First-principles data

Formula & System & Theory & Length of the shortest oxygen–tin bond [Å] & Longest O–Sn bond [Å] \\
\hline
bare rutile SnO2(110) & surface O atom (bonded to 3 Sn; 1.3 Å below the surface's top heavy atom; one of 12 alike) & r2SCAN+rVV10 & 2.05 & 2.11 \\